the Si3Ge/a-SiO2 interface was studied in r2SCAN with hybrid band edges (remark: a learned potential made the glass; this method failed its lab check), where its conduction band offset (barrier for electrons) equals 3.341 eV and its valence band offset (barrier for holes) equals 5.574 eV.
the cubic TaN(100)/tetragonal Cu2CdSiTe4(001) contact was studied in r2SCAN+rVV10 with HSE06 band edges (remark: this method failed a lab check: a barrier's change between two metals on one substrate), where its barrier height ΦBn equals 0.13 eV and its barrier height ΦBp equals 1.01 eV.
I4/mcm CuAl2(110) on Pnnm RuP2(101) was studied in r2SCAN+rVV10 with HSE06 band edges (remark: this method failed a lab check: a barrier's change between two metals on one substrate), where its barrier height ΦBn equals 0.37 eV and its barrier height ΦBp equals 0.67 eV.
Within r2SCAN with HSE06 band edges, a PdGa5/GaN(10-10) Schottky junction (remark: this method failed its lab check) is found to have a barrier height ΦBn of 1.06 eV and a barrier height ΦBp of 2.10 eV.
Within r2SCAN+rVV10 with HSE06 band edges, monolayer HfS2/NiAl(110) (remark: this method failed a lab check: a barrier's change between two contacts, against spectra) is found to have a barrier height ΦBn of 0.283 eV and a barrier height ΦBp of 1.77 eV.
Within r2SCAN+rVV10 with HSE06 band edges, Cr(110) on HfSiO4(100) (zircon structure) is found to have a barrier height ΦBn of 2.41 eV.
Within r2SCAN+rVV10 with HSE06 band edges, the orthorhombic TiSi(110)/monoclinic Ga4GeO8(001) contact (remark: this method failed a lab check: a barrier's change between two metals on one substrate) is found to have a barrier height ΦBn of 0.71 eV and a barrier height ΦBp of 3.54 eV.
Within r2SCAN with HSE06 band edges, a Ba/CdZnTe2(001) Schottky junction (remark: this method failed a lab check: a barrier's change between two contacts on one III–V crystal; this method failed a lab check: a barrier's change between two nitrides or other such compounds on Si or Ge) is found to have a barrier height ΦBn of -0.13 eV and a barrier height ΦBp of 1.60 eV.
Nb3Ge on 3C-SiC(001) was studied in r2SCAN with HSE06 band edges (remark: this method failed its lab check), where its barrier height ΦBn equals 0.59 eV and its barrier height ΦBp equals 1.63 eV.
Within r2SCAN with HSE06 band edges, a TaSi2/AlGaAs2(001) Schottky junction (remark: this method failed a lab check: a barrier's change between two contacts on one III–V crystal; this method failed a lab check: a barrier's change between two nitrides or other such compounds on Si or Ge) is found to have a barrier height ΦBn of 0.81 eV and a barrier height ΦBp of 0.93 eV.
Within r2SCAN+rVV10 with HSE06 band edges, Pd(001) bonded to Si2N2O(110) (sinoite structure) is found to have a barrier height ΦBn of 4.44 eV.
Within r2SCAN+rVV10 with HSE06 band edges, I4/mmm Pt2Si(100) on Fm-3m CaTe(100) (remark: this method failed a lab check: a barrier's change between two metals on one substrate) is found to have a barrier height ΦBn of 0.85 eV and a barrier height ΦBp of 1.17 eV.
Ta2Si on Si(001), with segregated N was studied in r2SCAN with HSE06 band edges (remark: this method failed its lab check), where its barrier height ΦBn equals 0.40 eV and its barrier height ΦBp equals 0.72 eV.
the tetragonal Zr5Te4(110)/trigonal CaI2(0001) contact was studied in r2SCAN+rVV10 with HSE06 band edges (remark: this method failed a lab check: a barrier's change between two metals on one substrate), where its barrier height ΦBn equals 0.85 eV and its barrier height ΦBp equals 3.43 eV.
the hexagonal WN(0001)/β-Lu2Si2O7(110) contact was studied in r2SCAN+rVV10 with HSE06 band edges (remark: this method failed a lab check: a barrier's change between two metals on one substrate), where its barrier height ΦBn equals 2.06 eV and its barrier height ΦBp equals 4.66 eV.
Within r2SCAN with HSE06 band edges, a VSn2/AlN(000-1) Schottky junction (remark: this method failed its lab check) is found to have a barrier height ΦBn of 2.11 eV and a barrier height ΦBp of 3.49 eV.
a Pt2Ge/GaN(000-1) Schottky junction was studied in r2SCAN with HSE06 band edges (remark: this method failed its lab check), where its barrier height ΦBn equals 1.53 eV and its barrier height ΦBp equals 1.62 eV.
Within r2SCAN+rVV10 with HSE06 band edges, monolayer WSe2/Cd(0001) (remark: this method failed a lab check: a barrier's change between two contacts, against spectra) is found to have a barrier height ΦBn of 0.477 eV and a barrier height ΦBp of 1.272 eV.
Within r2SCAN with HSE06 band edges, a VNi2Ga/N-terminated diamond(100) Schottky junction (remark: this method failed its lab check) is found to have a barrier height ΦBn of 3.48 eV and a barrier height ΦBp of 1.82 eV.
a CuAl2/6H-SiC(0001) Schottky junction was studied in r2SCAN with HSE06 band edges (remark: this method failed its lab check), where its barrier height ΦBn equals 1.19 eV and its barrier height ΦBp equals 1.72 eV.
the GaN/a-BYO3 interface was studied in r2SCAN with hybrid band edges (remark: a learned potential made the glass; this method failed a lab check: barrier for electrons), where its conduction band offset (barrier for electrons) equals 2.70 eV.
Within r2SCAN+rVV10 with HSE06 band edges, monolayer GaSe/TiSe2 (remark: this method failed a lab check: a barrier's change between two contacts, against spectra) is found to have a barrier height ΦBn of 2.005 eV and a barrier height ΦBp of 0.983 eV.
Within r2SCAN with HSE06 band edges, a TiSi2/Si(111) Schottky junction, with Pd segregated at the interface (remark: this method failed its lab check) is found to have a barrier height ΦBn of 0.53 eV and a barrier height ΦBp of 0.59 eV.
Pt on c-BN(110) was studied in r2SCAN with HSE06 band edges (remark: this method failed its lab check), where its barrier height ΦBn equals 3.08 eV and its barrier height ΦBp equals 2.70 eV.